RuRhNiAl3 (P4mm), point defect Pb(Al) (next to 6 Al, 4 Ni and 4 Ru), doped with 8.33% lead / GGA-PBEsol / density of states within about 0.4 eV of the Fermi level: 0.343 states/eV per atom
La3Sb (Pm-3m) / HSE / computed band gap: 0.0 eV
K3YCl6 (R-3), point defect I(Cl), 1/18 substitution / SCAN+rVV10 (remark: doubtful: it includes the strain energy of another functional's geometry) / substitution energy: 1.0 eV
CdZn2S2Te (Imm2), point defect P(Te), 1/5 substitution / r²SCAN+D4 / computed widest gap near the Fermi level: 0.616 eV / computed gap between filled and empty levels: 0.193 eV
CoPt (P4/nmm), (100)-oriented surface, 10.7-Å-thick slab / GGA-PBEsol / work function: 4.9 eV
NbPd2Al (P4/mmm), Si substituting for Al, 1 in 8 / HSE12s (remark: doubtful: the average over energy may be far from the value at the Fermi level itself, and can even change the other way) / density of states within about 0.4 eV of the Fermi level: 0.505 states/eV per atom
Cd2Zn4STeSe4 (Cm) / GGA-PBEsol / volume: 25 Å³ per atom
Hf2TiSSe5 (P3m1), point defect Br(S), 1/4 substitution / r²SCAN+D3(BJ)-ATM+SOC / computed gap between filled and empty levels: 0.000 eV
CuMnGaS3 (P1) / GGA-PBEsol / largest spin moment on one atom: 4.130 μB
Y2BiO2 (I4/mmm), point defect Zn(Bi), 1/5 substitution / GGA-PBEsol / substitution energy: 1.7 eV
HfTiSi4 (F222), (110)-oriented surface, 6.3-Å-thick slab / GGA-PBEsol / surface energy: 2.4 J/m²
Ba5SnS6 (C2/m), (010)-oriented surface, 19.9-Å-thick slab / r²SCAN+SOC / computed band gap: 2.0 eV
Cu10In5B5Se18Br2 (P1), middle pair / LDA (remark: doubtful: it includes the strain energy of another functional's geometry) / interaction energy of the pair (negative for attraction): -0.714 eV
Ba2CaRuO6 (Fm-3m), (110)-oriented surface, 8.8-Å-thick slab / GGA-PBEsol (remark: not the ground state) / magnetic moment: 0.2 μB per atom
2H-WTe2 / r²SCAN / computed widest gap near the Fermi level: 0.983 eV / computed gap between filled and empty levels: 0.983 eV; vs observed: WTe2 (1T', 6-layer polytype): band gap = 0.06 eV (quantum spin Hall monolayer on bilayer graphene/6H-SiC, scanning tunneling spectroscopy)
LiAgSO4 (I-4) / MACE-MPA-0 (machine-learned potential) / volume: 15 Å³ per atom